Q: What does DFT (PBEsol) give for tetragonal Li2GaF5 (#123) (remark: doubtful: the cell is unstable against strain in DFT)?
A: The elastic tensor component C11 is 64.44 GPa, the elastic tensor component C12 is 5.45 GPa, the elastic tensor component C13 is 5.58 GPa, the elastic tensor component C33 is 156.7 GPa and the elastic tensor component C44 is -89.73 GPa.

Q: What does PET-OMAD-S (machine-learned potential) give for KGeH3 (R3m)?
A: The elastic tensor component C11 is 11.26 GPa, the elastic tensor component C12 is 11.06 GPa, the elastic tensor component C13 is 7.55 GPa, the elastic tensor component C33 is 36.86 GPa and the elastic tensor component C44 is 4.00 GPa.

Task: estimate the GFN1-xTB (tight binding) result for tetragonal ordered AlP0.5As0.25Sb0.25 (#115).
Answer: elastic tensor component C11 114.7 GPa, elastic tensor component C12 36.21 GPa, elastic tensor component C13 53.01 GPa, elastic tensor component C33 92.92 GPa and elastic tensor component C44 -14.94 GPa

Q: What does DFT (PBEsol) give for cubic ZrRhNiZn (#216) (remark: doubtful: the cell is unstable against strain in DFT)?
A: The elastic tensor component C11 is 155.7 GPa, the elastic tensor component C12 is 186.1 GPa and the elastic tensor component C44 is 65.72 GPa.